Calculated properties

We ran optB88-vdW//rev-vdW-DF2 on Mo(CO)6 adsorbed on the Mo (111) facet (remark: the same calculation in rev-vdW-DF2 missed its lab check) and found that its chemisorption or physisorption energy (negative if bound) is -4.12 eV and its reaction energy to form it from solid molybdenum and gaseous CH4, H2O and H2 is 6.60 eV.

When SiMe3Cl adsorbed on Si(111), with one Cl on each top Si atom (intact molecule, surface coverage 0.87 nm^-2) is calculated with r2SCAN+rVV10 (remark: not checked against measurements), the E_slab+ads − E_slab − E_ads,free is -0.31 eV.

When CpH adsorbed on Ru(10-15) is calculated with optB88-vdW//rev-vdW-DF2 (remark: the same calculation in rev-vdW-DF2 missed its lab check), the chemisorption or physisorption energy (negative if bound) is -2.75 eV and the formation energy relative to CH4(g) and H2(g) is 3.22 eV.

We ran ωB97M-V//r2SCAN+rVV10 on GaEt3 adsorbed on α-cristobalite SiO2(101) with 2.4 OSiMe3 and 2.4 OH per nm² (intact molecule, surface coverage 0.61 nm^-2) (remark: not checked against measurements; distant slab atoms move, so it may depend on the cell's size; one of several forms of this termination) and found that its E_slab+ads − E_slab − E_ads,free is -0.76 eV.

When CH3 adsorbed on Al/Sc-terminated Al3Sc(111) is calculated with RPBE//rev-vdW-DF2 (remark: the same calculation in rev-vdW-DF2 missed its lab check), the chemisorption or physisorption energy (negative if bound) is -1.66 eV and the formation energy relative to CH4(g) and H2(g) is 0.72 eV.

When H2S adsorbed on fluorinated bixbyite In2O3(111), with 3.4 bridging F per nm² (coverage 0.56 per nm², intact) is calculated with HSE06-D3//r2SCAN+rVV10 (remark: not checked against measurements; at best metastable, as a reacted form is lower in r2SCAN+rVV10), the E_slab+ads − E_slab − E_ads,free is -0.92 eV.

When H2S adsorbed on hydroxylated α-Al2O3(0001), with 5.1 terminal OH and 5.1 bridging OH per nm² (coverage 0.73 per nm², intact) is calculated with ωB97M-V//r2SCAN+rVV10 (remark: not checked against measurements), the E_slab+ads − E_slab − E_ads,free is -0.41 eV.

We ran vdW-DF2 on EtOH adsorbed on bare θ-TaN(0001), ending in Ta (intact molecule, surface coverage 1.12 nm^-2) (remark: the same calculation in r2SCAN+rVV10 missed its lab check; the surface is metastable, as it has a lower form; at best metastable, as a reacted form is lower in r2SCAN+rVV10) and found that its E_slab+ads − E_slab − E_ads,free is -0.86 eV.